Computed values

Q: What does rev-vdW-DF2 give for Ir(ads) on Ir(111) (Zn precoverage: 9.7 atoms per nm²) (slab cell with a surface area of 1.03 nm²)?
A: The shortest interfacial Ir–Zn bond, adsorbate Ir to surface Zn is 2.56 angstrom and the shortest bond between an Ir atom of the adsorbate and an Ir atom of the surface is 2.65 angstrom.